Simulation summary

DFT (r2SCAN) run on Rh4Sc3Ca(10-11) surface in R-3m, top layer Ca, then Rh finished: WF = 2.60 eV
r2SCAN+rVV10 run on C7H7MnN7O in Cc, (010) surface, ending in N over H, N (out of CN), H (out of CH2), HN (out of CHN), C (out of CHN), CH (out of CH2), C (out of CN), 2 H, C and N finished: surface formation energy = 0.25 J/m²
DFT (r2SCAN) run on Al3PdNiCoZr3(10-10) surface in P-6, top layer Al, then NiAl finished: WF = 4.16 eV
hybrid DFT (HSE06) run on Ba2CdB2O6(001) surface in C2/m, top layer Ba, then 2 O, from the bulk band edges finished: ionization potential = 5.02 eV
r2SCAN with HSE06 band edges run on AgGaSiS4 in I-4, Sn on Ga's site finished: emission linewidth at 300 K for hole capture by the 0 charge state = 0.44 eV
DFT (r2SCAN) run on SrMgP3O2N5 in P21/c, (10-2) surface, ending in PN over O finished: surface formation energy = 1.53 J/m²
r2SCAN+rVV10 run on BaSrMgAsP in Cmc21, (100) surface, ending in BaSrMgAsP over BaSrMgAsP finished: theoretical surface bandgap E_g = 1.08 eV
DFT (r2SCAN) run on Zn6PtIrBa2(110) surface in Fm-3m, top layer a half layer of Zn, then Ba2IrPtZn2 finished: WF = 3.37 eV